At the r2SCAN level, rhombohedral ZnK2RbCsAs2 [R3m, No. 160] shows a formation energy from the elements of -0.58 eV atom⁻¹.